the gas-phase dissociative ionization e⁻ + MnOBr → MnBr + O⁺ + 2 e⁻
functional: B2GP-PLYP-D3(BJ)//ωB97X-D3(BJ)
remark: not checked against measurements
thermochemical threshold energy at 0 K: 17.41 eV

the gas-phase dissociative ionization e⁻ + NiH(dmap) → NiH + dmap⁺ (rearranged) + 2 e⁻, dmap: 1-dimethylamino-2-propoxo
functional: r2SCAN-D4//ωB97X-D3(BJ)
remark: not checked against measurements
thermochemical threshold energy at 0 K: 8.90 eV

gas-phase ion-pair formation e⁻ + AlMe2Br → AlMeBr⁺ + CH3⁻ + e⁻
functional: B2GP-PLYP-D3(BJ)//ωB97X-D3(BJ)
remark: not checked against measurements
thermochemical threshold energy at 0 K: 10.29 eV

gas-phase ion-pair formation e⁻ + IrCp(PF3) → Ir(PF3)⁺ + Cp⁻ + e⁻
functional: B2GP-PLYP-D3(BJ)//ωB97X-D3(BJ)
remark: not checked against measurements; a ground state's spin is unsure
thermochemical threshold energy at 0 K: 9.92 eV

gas-phase dissociative electron attachment e⁻ + MnCpF → MnF⁻ + Cp
functional: B2GP-PLYP-D3(BJ)//ωB97X-D3(BJ)
remark: not checked against measurements
thermochemical threshold energy at 0 K: 2.13 eV

the gas-phase ion-pair formation e⁻ + MoCl2(OH) → MoCl2⁺ + OH⁻ + e⁻
functional: PBE0-D3(BJ)//ωB97X-D3(BJ)
remark: not checked against measurements
thermochemical threshold energy at 0 K: 11.24 eV

gas-phase dissociative ionization e⁻ + GeMe2(vinyl) → GeMe(vinyl)⁺ + CH3 + 2 e⁻
functional: PBE0-D3(BJ)//ωB97X-D3(BJ)
remark: not checked against measurements
thermochemical threshold energy at 0 K: 9.78 eV

dissociative attachment (e + SeCl → Se + Cl⁻, gas phase)
functional: PBE0-D3(BJ)//ωB97X-D3(BJ)
remark: not checked against measurements
thermochemical threshold energy at 0 K: -0.70 eV